DFT results

With DFT-PBEsol, we obtain for orthorhombic AlMg5Ca6 in Immm an average DOS within approximately ±0.4 eV of the Fermi level of 0.754 states/eV per atom, a G_Hill of 16.55 GPa, an isotropic Young's modulus in the Voigt–Reuss–Hill (VRH) scheme of 41.62 GPa, a Poisson's ratio (Voigt–Reuss–Hill average) of 0.258, a polycrystalline P-wave velocity of 5.237 km/s and a transverse acoustic velocity vT in polycrystalline form of 2.992 km/s.